When rock salt scandium nitride (space group Fm3̄m, cubic) (lattice fixed to that of HfN) is calculated with DFT-PBEsol, the ⟨d_NN⟩ is 2.248 angstrom and the mean bond length between the Sc site and its 6 nearest neighbours is 2.248 angstrom.

When Ga₂ScYO₆ (space group P3̄m1, trigonal) (lattice fixed to that of YScAl₂O₆) is calculated with DFT-r2SCAN, the ⟨d_NN⟩ is 1.947 angstrom and the mean bond length between the Ga site and its 5 nearest neighbours is 1.908 angstrom.

We ran DFT-PBE on Ag2Co2AlGaO6 (space group Pmm2) (+2.4% biaxial strain in the (001) plane, other dimensions held) (remark: not the ground state) and found that its ⟨d_NN⟩ is 2.033 angstrom, its min. Ga–1NN distance is 1.912 angstrom and its maximum first-shell bond length around gallium is 2.029 angstrom.

When AlIn₂As₃ (space group Cc, monoclinic) (lattice fixed to that of In₂AlP₃) is calculated with DFT-PBEsol, the ⟨d_NN⟩ is 2.427 angstrom and the mean bond length between the As site and its 4 nearest neighbours is 2.486 angstrom.